Simulation summary

## Zn₄SnSiO₈ in #216, +3.6% shear strain between [110] and [001]
r²SCAN results
mean distance to the nearest neighbour: 1.875 Å
shortest distance from O to its first shell of neighbours: 1.677 Å
longest distance from O to its first shell of neighbours: 2.045 Å

## MgCdAl₄O₈ in #216, +3% biaxial strain in the (001) plane
GGA-PBE results
density: 4.186 g/cm³
mean distance to the nearest neighbour: 1.941 Å
shortest distance from Cd to its first shell of neighbours: 2.115 Å
longest distance from Cd to its first shell of neighbours: 2.115 Å
strain normal to the (001) plane: -3.673 %

## CO₂ in #15
PBEsol+D3 results
formation energy: -1.03 eV per atom

## Lu₂CoGe₂ in #12
GGA-PBE results
formation energy: -0.74 eV per atom